Computed values

Calculations on the Pt(111) surface under −0.4% strain with RPBE yield a min. ΔEex with the 2nd layer of 0.00 eV and a vertical distance of OH above the scaling line of 0.24 eV.
With RPBE, we obtain for the ruthenium (0001) surface capped with Ir3Ru (10000 Pa, 160 °C) a min. ΔEex with the 2nd layer of 0.26 eV and a barrier for the reaction of atomic oxygen with atomic hydrogen of 1.12 eV.
Calculations on the Ir/Ru(0001) surface (T = 160 °C, p = 10000 Pa) with our DFT code (PBE) yield a min. ΔEex with the 2nd layer of 0.25 eV, a barrier for the reaction of atomic oxygen with atomic hydrogen of 0.94 eV and a log₁₀(t_clean/s) of -2.73.
With RPBE, we obtain for the Ni3Pd/Ni(111) system at a strain of +2% and a temperature of 220 °C a min. ΔEex with the 2nd layer of 0.56 eV and an adsorption energy (ΔE_ads) for CO of -1.34 eV.
Calculations on a stack of Pt3Ag on cobalt on rhodium (111) at T = 200 °C with VASP (RPBE) yield a min. ΔEex with the 2nd layer of 0.68 eV, a metal–CO stretching frequency for on-top CO of 434 1/cm, an adsorbate desorption temperature of 226 K and a fractional surface coverage (θ) of CO of 0.00 ML.
With our DFT code (PBE), we obtain for the Pt/Ir/Pd(111) surface strained by +2% a min. ΔEex with the 2nd layer of 0.27 eV, a vertical distance of OH above the scaling line of 0.10 eV, an ORR overpotential η_ORR of 0.817 V and an overpotential for HER of 0.31 V.
With our DFT code (PBE), we obtain for Os(0001) (ε = −1.5%, T = 25 °C, p = 10 Pa) a min. ΔEex with the 2nd layer of 0.00 eV, a barrier for the reaction of atomic oxygen with atomic hydrogen of 1.68 eV, a barrier height for OH + H of 0.77 eV and a log₁₀(t_clean/s) of 14.5.
With our DFT code (PBE), we obtain for Ir(111) at +2% strain, 300 °C, 100 Pa a min. ΔEex with the 2nd layer of 0.00 eV, a barrier for the reaction of atomic oxygen with atomic hydrogen of 1.04 eV, a barrier height for OH + H of 0.57 eV and a log₁₀(t_clean/s) of -3.61.
With our DFT code (PBE), we obtain for Pt3Au/Re/Ru(0001) at +1.5% strain, 120 °C a min. ΔEex with the 2nd layer of 1.48 eV, a metal–CO stretching frequency for on-top CO of 439 1/cm and a vibrational frequency of the C–O stretch of CO on the atop site of 2058 1/cm.
Calculations on the Pd3Sn/Ag(111) system at a strain of +1.5% and a temperature of 110 °C with our DFT code (PBE) yield a min. ΔEex with the 2nd layer of -0.04 eV, a metal–CO stretching frequency for on-top CO of 400 1/cm and a vibrational frequency of the C–O stretch of CO on the atop site of 2040 1/cm.
With our DFT code (PBE), we obtain for Ir3Au/Os(0001) (ε = −1.5%, T = 150 °C, p = 10000 Pa) a min. ΔEex with the 2nd layer of 0.43 eV, a barrier for the reaction of atomic oxygen with atomic hydrogen of 1.27 eV and a log₁₀(t_clean/s) of 1.59.
With VASP (RPBE), we obtain for the Rh/Ru(0001) surface a min. ΔEex with the 2nd layer of 0.35 eV, a vertical distance of OH above the scaling line of 0.01 eV and an ORR overpotential η_ORR of 1.16 V.